Calculations on monoclinic TiSi2O6 (space group C2/c) with r2SCAN yield an electron effective mass along b of 7.0 m0 and an electron effective mass along a direction 10° from [001] of 10 m0.

With r²SCAN+U, we obtain for monoclinic CoP2O6 (space group C2/c) a me* along c of 34 m0.

Calculations on tetragonal CuRbCl2F (space group I4/mcm) with r2SCAN yield an effective mass of electrons in the (001) plane of 10 m0 and a me* along c of 1.1 m0.

Calculations on monoclinic C15H13NO (space group Cc) with r²SCAN+rVV10 yield an electron effective mass along b of 1.8 m0, an electron effective mass along a direction 6° from [001] of 2.8 m0 and an effective electron mass at 6° to the a* axis of 12 m0.

Calculations on Y5Tc2O12 (space group C2/m) with r2SCAN yield an electron effective mass along b of 14 m0, an effective electron mass at 3° to the a direction of 21 m0 and a me* at 3° from the ab-plane normal of 34 m0.

Calculations on hexagonal MgNa6O4 (space group P63mc) with r2SCAN yield an effective mass of electrons in the (001) plane of 0.41 m0 and a me* along c of 0.44 m0.

Calculations on monoclinic LaNI (space group C2/m) with r²SCAN+rVV10 yield an electron effective mass along b of 0.73 m0 and an effective electron mass at 2° to the a direction of 2.7 m0.

Calculations on tetragonal C2HK5N4 (space group P4/ncc) with r²SCAN+rVV10 yield an effective mass of electrons in the (001) plane of 3.3 m0 and a me* along c of 1.5 m0.

Calculations on trigonal MgBa2F6 (space group P-3m1) with r2SCAN yield an effective mass of electrons in the (001) plane of 1.0 m0 and a me* along c of 0.96 m0.

Calculations on monoclinic Fe2Rb4O5 (space group C2/c) with r²SCAN+U yield a conduction-band effective mass along the [101] axis of 0.69 m0, a me* (2° from [10−1]) of 0.78 m0 and an electron effective mass along b of 1.0 m0.

Calculations on orthorhombic LuSAt (space group Pmmn) with r²SCAN+rVV10 yield an electron m* (∥ a) of 0.58 m0, an electron effective mass along b of 1.0 m0 and a me* along c of 3.2 m0.

With r²SCAN+rVV10, we obtain for monoclinic C14H16N2O3S (space group Pc) an effective electron mass at 18° to the a* axis of 3.1 m0, an electron effective mass along a direction 18° from [001] of 22 m0 and an electron effective mass along b of 40 m0.

Calculations on rhombohedral HgMoS2O8 (space group R-3) with r²SCAN+U yield an effective mass of electrons in the (001) plane of 2.2 m0.

With r²SCAN+rVV10, we obtain for Ca(SeH)I (space group P63mc) an effective mass of electrons in the (001) plane of 0.57 m0 and a me* along c of 1.6 m0.

With r²SCAN+rVV10, we obtain for CaSnSe2 (space group P4/nmm) an effective mass of electrons in the (001) plane of 0.097 m0 and a me* along c of 2.0 m0.

Calculations on hexagonal CsSb4O6I (space group P6/mmm) with r²SCAN+rVV10 yield an effective mass of electrons in the (001) plane of 0.52 m0 and a me* along c of 1.4 m0.